DFT results

Sr3Pr4O9 (space group C2/m) by DFT (r2SCAN) => D_calc 5.90 g/cm^3, formation energy ΔEcp relative to the most competing phases 56 meV atom⁻¹
BiLaOS2 (space group R-3m) by r2SCAN+rVV10 => D_calc 6.18 g/cm^3, formation energy ΔEcp relative to the most competing phases 31 meV atom⁻¹, E_coh 5.09 eV per atom
CdBiSbO6 (space group P312) by r2SCAN+rVV10 => D_calc 7.48 g/cm^3, formation energy ΔEcp relative to the most competing phases 75 meV atom⁻¹, E_coh 3.95 eV per atom
Ti5Sn17O48As2 (space group C2) by r2SCANh => D_calc 6.35 g/cm^3
Ti2Sc4C5 (space group C2/m) by DFT (r2SCAN) => D_calc 3.82 g/cm^3, formation energy ΔEcp relative to the most competing phases 66 meV atom⁻¹, E_coh 6.48 eV per atom, DOS at the Fermi level 0.11 per eV per atom
KCs3Ge11Si12 (space group Pm-3n) by r2SCAN+rVV10 => D_calc 4.38 g/cm^3, E_coh 3.95 eV per atom, DOS at the Fermi level 0.352 per eV per atom
Mg4In4SiTe12 (space group P3) by r2SCAN+rVV10 => D_calc 5.02 g/cm^3, formation energy ΔEcp relative to the most competing phases 42 meV atom⁻¹, E_coh 3.09 eV per atom
Ta3C2N (space group P63/mmc) by DFT (r2SCAN) => D_calc 14.62 g/cm^3, formation energy ΔEcp relative to the most competing phases 19 meV atom⁻¹, E_coh 8.21 eV per atom, DOS at the Fermi level 0.14 per eV per atom
Ru2GdSi2 (space group I4/mmm) by DFT (r2SCAN) => D_calc 8.25 g/cm^3, formation energy ΔEcp relative to the most competing phases -163 meV atom⁻¹, E_coh 6.13 eV per atom, DOS at the Fermi level 0.46 per eV per atom
InCs2Br5 (space group P4/mmm) by r2SCAN+rVV10 => D_calc 4.08 g/cm^3, formation energy ΔEcp relative to the most competing phases 34 meV atom⁻¹, E_coh 3.01 eV per atom
TaHf2Si2 (space group P4/mbm) by DFT (PBEsol) => D_calc 11.74 g/cm^3, formation energy ΔEcp relative to the most competing phases -25 meV atom⁻¹, DOS at the Fermi level 0.35 per eV per atom
Zr2InSn3H4 (space group C2) by DFT (r2SCAN) => D_calc 7.00 g/cm^3, E_coh 3.40 eV per atom, DOS at the Fermi level 0.351 per eV per atom
Ti9Mg6N16 (space group Cmcm) by DFT (r2SCAN) => D_calc 4.37 g/cm^3, formation energy ΔEcp relative to the most competing phases 50 meV atom⁻¹, E_coh 5.71 eV per atom
MoTa2N5 (space group Cmcm) by r2SCAN+rVV10 => D_calc 8.78 g/cm^3, formation energy ΔEcp relative to the most competing phases 146 meV atom⁻¹, E_coh 6.75 eV per atom, DOS at the Fermi level 0.24 per eV per atom
La2Al9 (space group Cmcm) by DFT (r2SCAN) => D_calc 3.78 g/cm^3, formation energy ΔEcp relative to the most competing phases 25 meV atom⁻¹, E_coh 3.98 eV per atom, DOS at the Fermi level 0.53 per eV per atom
Ti29N31 (space group P-1) by DFT (r2SCAN) => D_calc 5.21 g/cm^3, formation energy ΔEcp relative to the most competing phases 5 meV atom⁻¹, E_coh 6.64 eV per atom, DOS at the Fermi level 0.36 per eV per atom
Ti3H (space group R3m) by DFT (r2SCAN) => D_calc 4.42 g/cm^3, formation energy ΔEcp relative to the most competing phases 45 meV atom⁻¹, E_coh 4.26 eV per atom, DOS at the Fermi level 0.69 per eV per atom
Ta26CaC27 (space group Fm-3m) by DFT (r2SCAN) => D_calc 13.92 g/cm^3, E_coh 8.34 eV per atom, DOS at the Fermi level 0.257 per eV per atom
Cs3TaS4 (space group Pnma) by r2SCAN+rVV10 => D_calc 4.16 g/cm^3, formation energy ΔEcp relative to the most competing phases -212 meV atom⁻¹, E_coh 4.42 eV per atom
ThLa2Te5 (space group Pnma) by DFT (r2SCAN) => D_calc 7.00 g/cm^3, formation energy ΔEcp relative to the most competing phases -26 meV atom⁻¹, E_coh 4.88 eV per atom
K3Cu3P2 (space group R-3m) by DFT (r2SCAN) => D_calc 3.32 g/cm^3, formation energy ΔEcp relative to the most competing phases -48 meV atom⁻¹, E_coh 3.04 eV per atom
GaMg15Ca7LiO24 (space group P3m1) by PBE0 => D_calc 3.62 g/cm^3, formation energy ΔEcp relative to the most competing phases 97 meV atom⁻¹
Zn8Cd4Mg3TlSe16 (space group P-42m) by HSEsol => D_calc 5.19 g/cm^3, formation energy ΔEcp relative to the most competing phases 49 meV atom⁻¹
ordered W0.875Mo0.125Se2 (space group P-6m2) by r2SCAN+rVV10 => D_calc 8.84 g/cm^3, formation energy ΔEcp relative to the most competing phases 0 meV atom⁻¹, E_coh 5.11 eV per atom